Simulation summary

Crystal	Case	Method	Remark	Result
a-HfO2 with a surface OH coverage of 6.7 per nm²	reaction O-H* + Hf(MeCp)2Me2 → O-Hf(MeCp)2Me* + CH4 (Hf(MeCp)2Me2 = dimethylbis(methylcyclopentadienyl)hafnium) at a full inhibitor layer of acetic acid (bound by AcOH + OH* → C2H3O2* + H2O; 6.7 per nm²), less one molecule per cell,, cell footprint 1.19 nm², gas pressure set to 10 Pa	transition-state theory on optB88-vdW//r²SCAN+rVV10	not checked against measurements; a surface atom is drawn up, over an unknown barrier; one patch of a glass that a learned potential made; with estimated vibrations	Arrhenius activation energy of the gaseous product's desorption step, 250 °C 0.02 eV; log10 of the rate coefficient for desorption of the gaseous product in s⁻¹ at 250 °C 12.7
Si-terminated C49-TiSi2(021) slab (cell edges a < c < b) with adsorbed SiH2	-	optB88-vdW//rev-vdW-DF2	the same calculation in rev-vdW-DF2 missed its lab check	ΔE_form (ref. SiH4(g) and H2(g)) -0.46 eV